Simulation summary

Fe-site Zn (Zn_Fe) (next to 4 Fe and 4 Sn) in Fe3Sn (space group Fm-3m) (4.17% Zn) was studied in MS-PBEl, where its density of states within about 0.4 eV of the Fermi level equals 0.767 states/eV per atom, its spin polarisation near the Fermi level equals -44.68 %, its net spin moment of the cell equals 52.42 μB and its largest spin moment on one atom equals 2.620 μB.

Within WC, Zr substituting for Co in Co (space group Fm-3m) (1 in 27) is found to have a density of states within about 0.4 eV of the Fermi level of 1.198 states/eV per atom, a spin polarisation near the Fermi level of -54.20 % and a largest spin moment on one atom of 1.600 μB.